Calculated properties

We ran r²SCAN+rVV10 on the hexagonal LaGa2(0001)/tetragonal CuGaS2(110) interface (remark: this method failed a lab check: work of separation) and found that its work of separation is 2.15 J/m².
We ran r²SCAN+rVV10 with HSE06 band edges on TiO2-terminated BaTiO3(001) with an Au(001) overlayer and found that its electron barrier is 0.34 eV.
We ran r²SCAN+rVV10 with HSE06 band edges on 1L α-In2Se3 (tetrahedral In down) supported on Ni(100) (remark: the sheet didn't stay whole; this method failed a lab check: a barrier's change between two contacts, against spectra) and found that its electron barrier is 0.268 eV and its hole barrier is 1.269 eV.
When the interface of PbZr0.25Ge0.75O3 with K0.5Na0.5TaO3 grown on K0.5Na0.5TaO3(001) is calculated with a dielectric-dependent hybrid+SOC, the hole barrier from the first layer into the second is 0.870 eV, the theoretical first layer's gap is 3.219 eV and the theoretical second layer's gap is 3.946 eV.
We ran r²SCAN+rVV10 with HSE06 band edges on the tetragonal YSi2(001)/orthorhombic BiInO3(100) interface (remark: this method failed a lab check: a barrier's change between two metals on one substrate) and found that its hole barrier is 2.40 eV.
When In0.0625Ga0.9375Sb/AlAs0.125Sb0.875 on GaSb(001) is calculated with HSE06+SOC, the electron barrier from the first layer into the second is 0.480 eV, the hole barrier from the first layer into the second is 0.529 eV, the theoretical first layer's gap is 0.499 eV and the theoretical second layer's gap is 1.508 eV.
When the cubic AlAs(100)/cubic InAs(110) interface is calculated with r²SCAN+rVV10, the work of separation is 1.02 J/m², the shortest distance across is 2.43 Å and the interface dipole is 0.87 eV.
When the rhombohedral KPrS2(10-14)/rhombohedral InGaZnO4(11-20) interface is calculated with r²SCAN+rVV10, the work of separation is 0.80 J/m², the shortest distance across is 2.23 Å and the interface dipole is -0.45 eV.